According to MACE-MPA-0 (machine-learned potential), hexagonal ordered Si0.5Ge0.5 [P6_3/mmc] has a ΔE relative to Pm of 342.7 meV per atom.
At the LAK level, rhombohedral PtAu [R-3m] (remark: doubtful: it includes the strain energy of another functional's geometry) shows a ΔE relative to Pm of -33.86 meV per atom.